Q: What does HISS give for Te substituting for O (TeO) in alpha-Al2O3 (net magnetization 1 μB (q = +1), 0 μB (q = 0)) (remark: such barriers missed their lab check, and real ones can be far lower)?
A: The classical capture barrier from the configuration-coordinate curves (electron capture at charge +1) is 2.42 eV, the Marcus capture barrier (electron capture at charge +1) is 2.42 eV and the Marcus capture barrier (hole capture at charge 0) is 1.38 eV.

Q: What does LAK on r²SCAN geometries give for an O atom (bonded to 1 In and 3 Zn at 1.95 to 2.16 Å) in non-crystalline In-Zn oxide of metal composition In:Zn = 1:2 (non-defective cell, melt-quench realization 5) (remark: such values missed their lab check; a learned potential made the glass)?
A: The quadrupole coupling C_Q of ¹⁷O is 2.76 MHz.

Task: estimate the DFT-HSE06 result for a Si dangling bond (backed by one Ge, one O and one Si) with Sb in place of the Si near the interface of SiO2 on Si0.5Ge0.5(001) strained to Si (depth in Si0.5Ge0.5 = 0.7 Å, relative to interface 2) (remark: one site in one model).
Answer: net spin moment (charge state -2) 0.00 μB, length of the Sb atom's shortest bond, to Si (charge state -2) 2.525 Å and intrinsic atomic orbital (IAO) charge of the Sb atom (charge state -2) -0.10 e

Q: What does PBE0-D3(BJ) on r²SCAN+rVV10 geometries give for the reaction Zn-O + HCl → Zn-Cl + H-O of one molecule with one Zn-O bond in glassy Zn2SiO4 (at one representative 2 Å Zn–O bond, attacked Zn coordinated by 5 O, leaving O by 4 Zn at 87°, 119° and 126° to that bond) (remark: the same calculation in r2SCAN+rVV10 missed its lab check on reaction energies; a learned potential made the glass; other bonds change too; the search is unsure in glasses with a metal; the molecule falls apart with no barrier; includes a lasting rearrangement of the glass)?
A: The reaction energy (from the free gas and the empty glass, negative if favourable) is 0.27 eV.

Q: What does PBEsol at r²SCAN's lattice give for the S-H pair (S_N–H_i) in zinc-blende BN (charge 0, C3v symmetry, local vibrational mode: the highest of 2, mainly a stretch of B-H)?
A: The harmonic wavenumber is 2786 cm-1.

Q: What does ωB97X-D3(BJ) give for the formation of RhH(O)(PF3)3 and N2 from RhH(PF3)3 and N2O by gas-phase O-atom transfer?
A: The Hirshfeld charge on the Rh in the first reactant is -0.06 e, the N-O distance (reacting bond in the second reactant) is 1.18 Å, the N-O Mayer bond order (reacting bond in the second reactant) is 1.74 and the Hirshfeld charge on the N at the reaction site in the second reactant is 0.22 e.

Task: estimate the TASK result for interstitial C near the interface of nitrided SiO2 on the polar faces of 4H-SiC (0.6 Å into the amorphous SiO2 from interface 2, the C face, (000-1), of 4H-SiC against nitrided SiO2, bonded to 1 C + 3 Si at charge +2, bonded to 1 C + 2 Si at charge -4) (remark: one site in one model; includes a wider rearrangement of the stack; its rebonding leaves an atom further out short of a bond; the defect moves or rebonds away from this site; not converged with the cell's size; the same calculation in HSE06 missed its lab check).
Answer: effective correlation energy U (charge -2) 0.07 eV and effective correlation energy U (charge -3) 0.79 eV

Q: What does optB88-vdW on rev-vdW-DF2 geometries give for an ordered monolayer of the carboxylic acid C12H22O2 (R-COOH → RCOO* + ½ H2, R = undec-10-enyl) on bare (111)-oriented iridium surface (packing density 3.93 molecules/nm², 1 per supercell) (remark: not checked against measurements; a thicker slab probably binds a little more strongly)?
A: The reaction energy per molecule (from the uncoated surface and the gas, negative if favourable) is -1.98 eV.